[HSEsol] Cu4Mn2SiGeS8 (space group Pm) (remark: doubtful: it includes the strain energy of another functional's geometry): mixing enthalpy with respect to Pmn21 Cu2MnGeS4 and Pmn21 Cu2MnSiS4 = 0.548 meV/atom